Simulation summary

DFT-r2SCAN predicts that the (100) surface of LiPt2 [Fd-3m] has a work function of 4.86 eV.

r²SCAN+rVV10 predicts that the (221) facet of A15 Nb₃Rh has a work function of 3.94 eV.

DFT-r2SCAN predicts that the (210) facet of tetragonal titanium silicide (Ti₅Si₄) [P4₁2₁2, #92] has a work function of 4.06 eV.

DFT-r2SCAN gives the (411) facet of tetragonal intermetallic VPt₈ [I4/mmm, #139] a work function of 5.34 eV.

DFT-r2SCAN predicts that the (30-32) surface of ScPtIn [P-62m] has a work function of 4.00 eV.

DFT-r2SCAN predicts that the (010) facet of orthorhombic intermetallic GdCdIn₂ [Cmcm, #63] has a work function of 4.05 eV.

DFT-r2SCAN predicts that the (011̄3) facet of trigonal intermetallic Ni₅Al₆ [P3̄m1, #164] (without spin polarization) has a work function of 4.65 eV.

DFT-r2SCAN predicts that the (101̄0) facet of hexagonal Ti₂GeN [P6₃/mmc, #194] has a work function of 3.57 eV.